Simulation summary

Ga2ZnSTe2Se [P1, no. 1], +1.6% biaxial strain in the (100) plane, other dimensions held
functional: PET-MAD-S 1.6 (machine-learned potential)
energy relative to the unstrained cell: 4.004 meV/atom
mean in-plane stress, positive in tension: 1.450 GPa

silicon-III, -1.5% uniaxial strain along [001]
functional: TPSS
energy relative to the unstrained cell: 2.049 meV/atom
uniaxial stress, positive in tension: -2.229 GPa

Al4NAs3 [Amm2, no. 38], +1% biaxial strain in the (010) plane
functional: DFT-r2SCAN
energy relative to the unstrained cell: 1.977 meV/atom
mean in-plane stress, positive in tension: 1.641 GPa

chalcopyrite AlGaN2, +1.6% biaxial strain in the (100) plane
functional: DFT-r2SCAN
energy relative to the unstrained cell: 4.665 meV/atom
mean in-plane stress, positive in tension: 4.330 GPa